Relaxed structures from a DFT study of the Cd vacancy at the Te core of the 30° Shockley partial in CdTe (F-43m)

They can include metastable forms and reference structures, such as a clean host or a free molecule. Learned potentials proposed many of the starting structures, and made any amorphous part.

The defect in the dipole's cell (Cd287Te288, charge -2), relaxed in r2SCAN:
575
Lattice="24.8616 -22.7179 1.0841 23.4425 22.7179 -1.3517 0 0 18.5481" pbc="T T T"
Te 14.41 10.834 -0.655
Cd 33.183 11.885 -0.68
Te 30.525 10.893 -0.558
Te 19.82 7.053 -0.479
Te 27.89 7.087 -0.453
Cd 30.545 8.064 -0.532
Te 22.486 10.846 -0.486
Cd 17.094 11.766 -0.545
Cd 25.159 11.805 -0.491
Te 17.127 14.626 -0.547
Te 25.186 14.647 -0.471
Cd 19.816 15.56 -0.472
Cd 27.862 15.623 -0.521
Cd 27.957 4.253 -0.354
Cd 22.49 7.998 -0.443
Te 19.886 18.411 -0.393
Te 27.935 18.46 -0.446
Cd 22.578 19.373 -0.376
Te 30.872 -0.512 -0.122
Cd 25.507 0.465 -0.126
Cd 33.488 0.509 -0.121
Te 28.416 -4.27 0.074
Te 20.346 -4.248 0.139
Cd 31.098 -3.354 0.115
Cd 23.007 -3.31 0.069
Te 33.913 -8.042 0.248
Te 36.621 -4.213 0.212
Te 17.754 -8.02 0.344
Cd 36.601 -7.095 0.332
Cd 15.008 -3.182 0.306
Cd 12.371 -6.949 0.552
Te 12.305 -4.13 0.566
Cd 39.332 -3.386 0.607
Te 9.733 -8.013 0.712
Cd 7.176 -3.265 0.808
Te 7.451 -0.436 0.821
Te 39.598 -0.506 0.903
Te 47.591 -0.5 0.863
Cd 44.942 0.472 0.916
Cd 4.77 0.48 1.012
Te 4.929 3.316 1.309
Cd 7.659 4.213 1.298
Cd 39.957 4.383 1.32
Te 7.678 7.073 1.44
Te 39.931 7.188 1.405
Cd 37.235 0.757 1.56
Te 37.257 3.517 1.634
Cd 10.381 7.99 1.589
Cd 34.538 8.143 1.62
Te 34.53 10.956 1.632
Te 13.137 3.205 1.681
Te 15.773 7.049 1.75
Cd 13.074 11.792 1.655
Cd 15.794 4.183 1.803
Te 31.902 7.12 1.784
Cd 18.451 7.982 1.828
Te 18.453 10.839 1.779
Te 26.506 10.863 1.826
Cd 21.132 11.781 1.829
Cd 29.173 11.833 1.764
Te 21.166 14.631 1.844
Te 29.179 14.665 1.795
Cd 23.848 15.589 1.85
Te 21.257 3.296 1.95
Cd 31.938 4.295 1.87
Te 23.86 7.072 1.882
Cd 26.526 8.025 1.862
Te 23.922 18.432 1.928
Cd 26.607 19.415 1.88
Te 29.31 3.291 1.971
Cd 23.924 4.23 1.978
Te 18.771 -0.468 2.175
Te 26.862 -0.495 2.201
Te 34.874 -0.505 2.208
Cd 13.659 0.359 2.151
Cd 21.43 0.461 2.161
Cd 29.514 0.462 2.181
Cd 24.414 -18.447 2.441
Te 24.37 -4.256 2.393
Te 32.492 -4.273 2.448
Cd 18.964 -3.282 2.437
Cd 27.043 -3.33 2.382
Te 21.727 -19.416 2.51
Te 24.479 -15.609 2.528
Cd 27.167 -14.661 2.507
Te 27.18 -11.819 2.529
Cd 29.872 -10.897 2.549
Te 21.774 -8.024 2.546
Te 29.851 -8.047 2.502
Cd 24.45 -7.09 2.491
Cd 35.185 -3.375 2.497
Cd 19.176 -14.606 2.621
Te 35.248 -11.863 2.641
Cd 21.822 -10.852 2.571
Cd 32.541 -7.134 2.562
Te 16.315 -4.252 2.595
Te 19.142 -11.786 2.666
Te 37.948 -8.054 2.666
Cd 16.396 -7.066 2.657
Cd 13.755 -10.794 2.818
Te 13.711 -7.975 2.849
Cd 40.645 -7.154 2.854
Te 40.705 -4.289 2.925
Cd 8.403 -7.071 3.042
Cd 43.416 -3.366 3.013
Cd 11.099 -3.243 3.014
Te 8.431 -4.249 3.13
Te 43.601 -0.515 3.224
Cd 40.983 0.511 3.229
Cd 8.606 0.551 3.245
Te 3.36 -0.462 3.326
Te 11.206 -0.455 3.406
Cd 0.693 0.475 3.417
Te 41.195 3.319 3.619
Te 8.966 3.352 3.673
Cd 38.584 8.148 3.725
Cd 11.733 4.195 3.915
Te 11.709 7.057 3.933
Te 35.904 7.223 3.927
Cd 35.86 4.423 3.963
Te 14.413 10.832 3.987
Cd 33.174 11.878 3.96
Cd 14.409 7.96 4.064
Cd 30.541 8.059 4.104
Te 30.517 10.887 4.079
Cd 17.097 11.766 4.094
Cd 25.157 11.803 4.146
Te 17.132 14.626 4.09
Cd 27.849 15.616 4.121
Te 17.218 3.293 4.17
Te 33.29 3.321 4.194
Te 19.821 7.073 4.164
Te 27.886 7.083 4.182
Cd 22.497 8.006 4.196
Te 22.483 10.85 4.152
Te 25.175 14.643 4.168
Cd 19.821 15.562 4.163
Te 19.897 18.414 4.242
Te 27.896 18.45 4.2
Te 25.296 3.292 4.308
Cd 19.887 4.228 4.261
Cd 27.951 4.248 4.281
Cd 22.591 19.381 4.252
Te 22.82 -0.477 4.493
Te 30.873 -0.511 4.511
Cd 25.481 0.459 4.495
Cd 33.489 0.512 4.514
Te 14.921 -0.477 4.623
Cd 17.558 0.487 4.561
Te 25.747 -19.407 4.745
Cd 28.45 -18.458 4.718
Te 28.416 -4.271 4.708
Cd 22.994 -3.306 4.696
Cd 20.437 -18.433 4.837
Te 28.507 -15.613 4.815
Cd 31.213 -14.696 4.847
Cd 25.837 -10.876 4.847
Te 25.804 -8.038 4.81
Cd 28.487 -7.115 4.814
Te 20.329 -4.244 4.754
Te 36.619 -4.217 4.85
Cd 31.098 -3.353 4.75
Te 20.475 -15.602 4.929
Cd 23.158 -14.651 4.852
Te 23.155 -11.816 4.883
Te 31.221 -11.84 4.869
Te 33.914 -8.057 4.891
Cd 20.412 -7.07 4.857
Cd 15.016 -3.274 4.94
Cd 33.919 -10.925 4.966
Cd 17.791 -10.833 4.986
Te 17.741 -8.013 4.976
Cd 36.598 -7.1 4.97
Te 15.106 -11.753 5.123
Cd 12.411 -7.078 5.224
Cd 39.33 -3.389 5.243
Te 12.379 -4.27 5.316
Te 9.73 -8.024 5.353
Cd 7.131 -3.28 5.463
Te 39.592 -0.508 5.537
Te 47.633 -0.491 5.464
Cd 44.976 0.467 5.539
Te 7.266 -0.447 5.565
Cd 4.623 0.5 5.702
Cd 12.494 0.335 5.933
Cd 39.957 4.38 5.948
Te 4.898 3.329 5.966
Cd 7.624 4.25 6.007
Te 39.929 7.186 6.021
Te 7.671 7.099 6.103
Cd 37.231 0.758 6.197
Te 13.034 3.182 6.247
Te 37.256 3.517 6.268
Cd 10.397 7.945 6.285
Cd 34.537 8.131 6.256
Te 34.532 10.944 6.265
Cd 13.068 11.787 6.295
Te 15.74 6.97 6.392
Te 31.901 7.114 6.418
Te 18.435 10.809 6.418
Cd 29.169 11.826 6.403
Te 29.172 14.656 6.433
Cd 15.755 4.075 6.471
Cd 31.937 4.29 6.505
Te 23.861 7.075 6.52
Cd 18.409 7.946 6.474
Cd 26.529 8.023 6.5
Te 26.502 10.86 6.464
Cd 21.113 11.763 6.468
Te 21.152 14.615 6.482
Cd 23.831 15.578 6.489
Cd 26.582 19.401 6.531
Te 21.269 3.298 6.597
Te 29.309 3.288 6.605
Cd 23.934 4.235 6.62
Te 23.899 18.423 6.57
Te 26.855 -0.495 6.821
Te 34.87 -0.506 6.844
Cd 21.505 0.468 6.828
Cd 29.509 0.458 6.811
Te 18.861 -0.475 6.897
Te 24.366 -4.255 7.015
Cd 27.04 -3.33 7.013
Te 21.734 -19.418 7.144
Cd 24.422 -18.451 7.069
Cd 27.172 -14.668 7.135
Te 29.849 -8.05 7.138
Cd 24.446 -7.089 7.122
Te 32.489 -4.272 7.083
Cd 35.184 -3.376 7.133
Cd 18.978 -3.302 7.076
Te 24.481 -15.612 7.162
Te 27.179 -11.824 7.164
Cd 21.82 -10.852 7.2
Cd 29.871 -10.901 7.183
Te 21.77 -8.024 7.17
Cd 32.537 -7.132 7.195
Cd 19.175 -14.608 7.253
Te 35.252 -11.895 7.295
Te 19.139 -11.788 7.292
Te 37.946 -8.059 7.303
Cd 16.407 -7.055 7.306
Te 16.33 -4.246 7.272
Cd 13.768 -10.835 7.468
Te 13.744 -8.023 7.531
Cd 40.644 -7.158 7.49
Te 40.704 -4.292 7.559
Cd 43.414 -3.365 7.642
Cd 11.072 -3.219 7.641
Cd 8.397 -7.084 7.684
Te 8.418 -4.266 7.769
Te 43.603 -0.512 7.84
Cd 8.646 0.438 7.891
Cd 40.985 0.516 7.856
Te 3.3 -0.476 8.021
Cd 0.645 0.478 8.075
Te 11.215 -0.507 8.24
Te 8.938 3.277 8.33
Te 41.191 3.324 8.252
Cd 38.593 8.102 8.358
Cd 11.722 3.984 8.624
Cd 35.857 4.412 8.6
Te 11.719 6.91 8.594
Te 35.902 7.211 8.564
Te 14.401 10.802 8.62
Cd 33.18 11.859 8.595
Cd 14.382 7.926 8.697
Cd 30.544 8.052 8.74
Te 30.519 10.879 8.714
Cd 17.082 11.748 8.73
Te 17.12 14.61 8.727
Te 17.187 3.232 8.823
Te 33.285 3.315 8.831
Te 19.808 7.05 8.798
Te 27.888 7.081 8.818
Cd 22.481 7.993 8.831
Te 22.474 10.839 8.788
Cd 25.147 11.796 8.782
Te 25.167 14.637 8.804
Cd 19.807 15.551 8.799
Cd 27.841 15.609 8.757
Te 27.892 18.443 8.843
Te 25.308 3.292 8.945
Cd 19.844 4.198 8.893
Cd 27.96 4.248 8.918
Te 19.874 18.404 8.878
Cd 22.564 19.372 8.89
Te 30.866 -0.514 9.146
Cd 25.522 0.462 9.139
Te 14.797 -0.509 9.204
Te 22.869 -0.482 9.152
Cd 17.417 0.377 9.219
Cd 33.483 0.505 9.15
Te 28.41 -4.272 9.342
Cd 23.015 -3.313 9.334
Te 25.727 -19.405 9.39
Cd 28.425 -18.449 9.371
Te 25.798 -8.036 9.444
Cd 28.483 -7.117 9.449
Te 20.357 -4.258 9.388
Cd 31.092 -3.355 9.387
Cd 20.435 -18.431 9.467
Te 28.495 -15.606 9.459
Cd 31.196 -14.681 9.505
Cd 23.156 -14.649 9.483
Te 23.149 -11.813 9.517
Te 31.215 -11.828 9.511
Cd 25.833 -10.876 9.48
Te 33.913 -8.047 9.524
Cd 20.427 -7.081 9.496
Te 36.621 -4.214 9.485
Te 20.472 -15.6 9.562
Cd 33.914 -10.912 9.594
Cd 17.802 -10.844 9.622
Te 17.758 -8.026 9.614
Cd 36.599 -7.097 9.605
Cd 15.043 -3.232 9.648
Te 15.13 -11.803 9.755
Cd 12.406 -7.067 9.872
Cd 39.332 -3.386 9.878
Te 9.734 -8.043 9.986
Te 12.381 -4.269 9.956
Cd 7.131 -3.289 10.104
Te 47.581 -0.499 10.104
Te 39.6 -0.505 10.171
Cd 44.934 0.473 10.174
Te 7.272 -0.458 10.258
Cd 4.628 0.496 10.362
Te 4.89 3.326 10.608
Cd 39.956 4.378 10.59
Cd 7.621 4.229 10.656
Te 7.666 7.084 10.738
Te 39.928 7.183 10.675
Cd 37.235 0.753 10.833
Te 37.256 3.513 10.906
Cd 10.388 7.955 10.869
Cd 34.536 8.117 10.894
Te 34.531 10.927 10.904
Cd 13.068 11.784 10.925
Te 13.102 3.097 11.014
Te 15.752 7.005 11.03
Cd 29.165 11.809 11.036
Cd 15.76 4.13 11.119
Cd 31.938 4.284 11.144
Te 31.898 7.107 11.057
Cd 18.426 7.956 11.11
Cd 26.526 8.017 11.135
Te 18.438 10.817 11.054
Te 26.496 10.852 11.098
Cd 21.115 11.765 11.104
Te 21.147 14.615 11.118
Te 29.16 14.637 11.067
Cd 23.826 15.575 11.125
Te 21.27 3.3 11.223
Te 29.309 3.286 11.246
Te 23.859 7.072 11.153
Te 23.88 18.419 11.205
Cd 26.558 19.398 11.162
Cd 23.933 4.233 11.251
Te 18.897 -0.497 11.5
Te 26.864 -0.496 11.475
Te 34.871 -0.506 11.48
Cd 21.526 0.478 11.464
Cd 29.516 0.457 11.455
Cd 24.405 -18.442 11.711
Te 24.37 -4.257 11.663
Te 32.487 -4.272 11.719
Cd 19.026 -3.313 11.719
Cd 27.043 -3.331 11.653
Cd 13.907 0.349 11.703
Te 21.719 -19.416 11.782
Te 24.473 -15.605 11.799
Cd 27.163 -14.658 11.778
Te 27.174 -11.816 11.801
Cd 21.819 -10.853 11.841
Cd 29.868 -10.897 11.828
Te 21.773 -8.025 11.818
Te 29.846 -8.047 11.776
Cd 24.448 -7.091 11.763
Cd 32.536 -7.133 11.833
Cd 35.182 -3.376 11.769
Cd 19.173 -14.611 11.89
Te 35.248 -11.89 11.915
Te 19.139 -11.791 11.937
Te 37.944 -8.062 11.937
Te 16.388 -4.282 11.905
Cd 16.425 -7.093 11.954
Cd 13.782 -10.903 12.089
Te 13.775 -8.096 12.124
Cd 40.642 -7.16 12.126
Te 40.7 -4.293 12.197
Cd 8.39 -7.13 12.313
Cd 43.41 -3.367 12.285
Te 8.396 -4.312 12.408
Cd 11.095 -3.438 12.355
Te 43.6 -0.514 12.491
Cd 40.981 0.512 12.5
Te 3.236 -0.477 12.642
Cd 8.467 0.507 12.644
Cd 0.591 0.488 12.701
Te 41.188 3.32 12.895
Te 9.005 3.294 12.955
Cd 38.59 8.12 13.01
Te 11.052 -0.631 13.051
Cd 35.86 4.414 13.239
Te 11.71 7.01 13.208
Te 35.903 7.213 13.206
Cd 33.173 11.844 13.234
Cd 11.824 4.134 13.338
Cd 14.395 7.956 13.339
Te 14.407 10.829 13.256
Te 17.22 3.262 13.45
Te 19.822 7.064 13.435
Cd 30.54 8.046 13.379
Te 22.477 10.843 13.425
Te 30.512 10.872 13.352
Cd 17.091 11.761 13.368
Cd 25.15 11.791 13.42
Te 17.125 14.622 13.364
Te 25.158 14.63 13.44
Cd 19.814 15.558 13.439
Cd 27.832 15.588 13.392
Te 33.289 3.317 13.471
Cd 19.867 4.214 13.528
Te 27.884 7.078 13.456
Cd 22.494 7.999 13.469
Te 19.881 18.41 13.519
Te 27.857 18.42 13.469
Cd 22.572 19.378 13.536
Te 25.301 3.292 13.583
Cd 27.955 4.245 13.557
Te 22.854 -0.478 13.806
Te 30.872 -0.512 13.788
Cd 17.493 0.403 13.785
Cd 25.508 0.462 13.785
Cd 33.489 0.507 13.789
Te 25.717 -19.4 14.027
Cd 28.417 -18.439 14.007
Te 28.413 -4.268 13.984
Cd 31.095 -3.353 14.024
Cd 23.014 -3.308 13.979
Cd 20.429 -18.431 14.11
Te 28.495 -15.598 14.095
Cd 31.208 -14.697 14.149
Cd 23.153 -14.647 14.124
Te 31.217 -11.84 14.149
Cd 25.832 -10.874 14.121
Te 25.8 -8.035 14.085
Cd 20.428 -7.075 14.143
Cd 28.483 -7.112 14.088
Te 20.357 -4.253 14.058
Te 36.618 -4.217 14.121
Te 20.47 -15.6 14.203
Te 23.149 -11.813 14.158
Cd 33.917 -10.926 14.228
Te 33.912 -8.057 14.159
Cd 36.597 -7.1 14.24
Cd 15.102 -3.154 14.186
Te 14.878 -0.384 14.195
Cd 17.797 -10.85 14.267
Te 17.763 -8.033 14.272
Te 15.117 -11.784 14.425
Cd 12.445 -7.235 14.472
Te 12.545 -4.441 14.522
Cd 39.329 -3.388 14.517
Te 9.734 -8.06 14.622
Cd 7.087 -3.327 14.723
Te 39.596 -0.507 14.812
Te 47.596 -0.494 14.767
Cd 44.945 0.469 14.823
Te 7.074 -0.496 14.878
Cd 4.474 0.546 14.993
Te 4.9 3.345 15.237
Cd 39.956 4.379 15.23
Cd 7.668 4.194 15.284
Te 39.93 7.184 15.316
Te 7.678 7.058 15.381
Cd 37.234 0.757 15.472
Te 37.256 3.516 15.546
Cd 10.393 7.957 15.529
Cd 34.538 8.128 15.534
Te 34.533 10.94 15.547
Te 13.126 3.032 15.556
Cd 13.067 11.791 15.563
Cd 15.692 4.132 15.706
Te 15.767 7.018 15.658
Te 31.9 7.113 15.697
Cd 18.435 7.969 15.745
Te 18.446 10.828 15.692
Te 26.506 10.861 15.737
Cd 21.124 11.772 15.743
Cd 29.174 11.827 15.676
Te 29.18 14.658 15.7
Cd 31.938 4.289 15.782
Te 23.865 7.075 15.793
Cd 26.531 8.024 15.775
Te 21.155 14.622 15.757
Cd 23.835 15.579 15.767
Te 23.897 18.422 15.846
Cd 26.58 19.393 15.807
Te 11.336 -0.534 15.862
Te 21.269 3.299 15.865
Te 29.31 3.289 15.883
Cd 23.931 4.235 15.891
Te 26.864 -0.494 16.115
Te 34.872 -0.506 16.12
Cd 21.483 0.47 16.116
Cd 29.516 0.46 16.094
Te 18.844 -0.47 16.171
Te 24.373 -4.256 16.306
Cd 27.045 -3.329 16.295
Te 21.718 -19.417 16.421
Cd 24.402 -18.442 16.351
Te 24.473 -15.605 16.438
Cd 27.163 -14.661 16.417
Te 27.175 -11.818 16.44
Te 29.848 -8.044 16.412
Cd 24.45 -7.089 16.403
Te 32.49 -4.27 16.356
Cd 35.185 -3.376 16.407
Cd 18.986 -3.285 16.367
Cd 19.175 -14.612 16.533
Cd 21.821 -10.852 16.482
Cd 29.867 -10.894 16.458
Te 21.776 -8.024 16.461
Cd 32.538 -7.131 16.464
Te 16.344 -4.244 16.535
Te 35.249 -11.886 16.559
Te 19.142 -11.792 16.579
Te 37.945 -8.055 16.575
Cd 16.408 -7.047 16.579
Cd 11.103 -3.275 16.664
Cd 13.774 -10.85 16.765
Te 13.754 -8.038 16.837
Cd 40.643 -7.156 16.763
Te 40.701 -4.29 16.835
Cd 8.407 -7.084 16.944
Cd 43.411 -3.365 16.924
Cd 8.813 0.419 16.933
Te 8.441 -4.262 17.005
Te 43.599 -0.513 17.133
Cd 40.981 0.514 17.138
Te 3.263 -0.484 17.328
Cd 0.616 0.486 17.373
Te 41.19 3.322 17.534
Te 9.06 3.224 17.575
Cd 38.59 8.122 17.649
Cd 11.85 4.101 17.771
Te 35.903 7.218 17.844
Cd 35.859 4.419 17.878
Te 11.728 6.99 17.857
Cd 14.404 7.962 17.955
Te 17.182 3.265 18.059
Te 33.288 3.319 18.108
Te 25.304 3.295 18.221
Cd 19.843 4.195 18.161
Te 14.63 -0.495 18.26
Te 22.853 -0.481 18.437
Cd 17.266 0.411 18.4
Cd 28.428 -18.447 18.644
Te 25.727 -19.4 18.661
Te 28.496 -15.604 18.733
Te 25.803 -8.036 18.724
Cd 28.487 -7.114 18.726
Cd 20.432 -18.431 18.75
Te 20.473 -15.601 18.843
Cd 31.2 -14.682 18.763
Cd 23.156 -14.648 18.765
Te 23.153 -11.814 18.797
Te 31.217 -11.83 18.779
Cd 25.836 -10.875 18.76
Cd 20.422 -7.07 18.78
Cd 33.913 -10.906 18.86
Cd 17.8 -10.837 18.902
Te 15.124 -11.781 19.067
